Pu2Ba5O12 (P-1) / r²SCAN / separation of the two highest valence bands in the VBM spin channel: 0.01 eV
AlPd2 (Pnma) / r²SCAN / G: 57.1 GPa / elastic modulus (E): 154 GPa / Poisson ratio: 0.35 / crystal density: 9.26 g/cc / hydrostatic bulk modulus: 174 GPa / AU: 0.38 [experiment: density = 9.339 g/cm³ (X-ray)]